Calculated properties

formula	symmetry	case	theory	remark	result
Ga₂SSe₂	Imm2, No. 44	neutral Se-on-S antisite defect (SeS), 45 atoms per supercell	GW (G₀W₀@r2SCAN)	-	calculated largest eigenvalue gap in the neighborhood of the Fermi level 2.476 eV; calculated HOMO-LUMO gap 2.476 eV
Ca₂Pt₂In(100)	C2/c, No. 15	14.5-Å-thick slab	r²SCAN	-	D(E) averaged from about 0.2 eV below to about 0.2 eV above E_F 0.461 states/eV per atom
Zr₂Ti₂MoC₄	Cm, No. 8	-	AM05	doubtful: it includes the strain energy of another functional's geometry	formation enthalpy -0.66 eV per atom
Ba₂YPdO₆	Fm3̄m, No. 225	Sc substituting for Y (ScY), site fraction 1/4	PBEsol	-	ΔE_sub 0.03 eV